Computed values

We ran transition-state theory on rev-vdW-DF2//r²SCAN+rVV10 on the reaction H* + H* → H2(g) (recombinative desorption) with one atom from each of two neighbouring top atoms that aren't dimerised (GeH-H and GeH-H) on H-covered Si(001)-2×1, with its top three layers of Ge (2.36 nm² slab cell) (remark: r2SCAN+rVV10 missed its lab check on barriers; a lower path may exist) and found that its log10[k(400 °C)/s⁻¹] is 1.0, its log10[k(600 °C)/s⁻¹] is 4.4, its log10[k(800 °C)/s⁻¹] is 6.6 and its log10[k(1000 °C)/s⁻¹] is 8.0.

When the etch step (*Si)SiCl3 → *SiCl + SiCl2(g) (SiCl2 leaving) on Si(111), with one H on each top Si atom (1.15 nm² cell) is calculated with transition-state theory on ωB97M-V//r²SCAN+rVV10 (remark: r2SCAN+rVV10 missed its lab check on barriers), the lg(k/s⁻¹) for passage over the barrier at 25 °C is -18.8, the lg(k/s⁻¹) for passage over the barrier at 250 °C is -5.0 and the lg(k/s⁻¹) for passage over the barrier at 600 °C is 2.3.

When the reaction O-AlMe(OiPr)* + NH3 → O-Al(NH2)(OiPr)* + CH4 (co-reactant's ligand exchange; following O-H* + AlMe2(OiPr) → O-AlMe(OiPr)* + CH4; the grafted Al is bonded to one O and one OH of the surface) on α-cristobalite SiO2(101) with 4.9 single silanols per nm² (1.63 nm² cell) is calculated with transition-state theory on rev-vdW-DF2//r²SCAN+rVV10 (remark: r2SCAN+rVV10 missed its lab check on barriers), the log10 of the rate constant in s⁻¹ from the adsorbed state at 300 °C is 0.3 and the log10 of the rate constant in s⁻¹ from the adsorbed state at 400 °C is 2.2.